At the r2SCAN level, V_O in low-density a-InGaZnO$_4$ (5.53 g/cm³) (mean over samples, Fermi level at the conduction band minimum, against ½O2) (remark: a learned potential made the glass; not checked against measurements) shows a formation energy at the most stable site (charge +2) of 2.27 eV and a formation energy at the most stable site (charge 0) of 2.68 eV.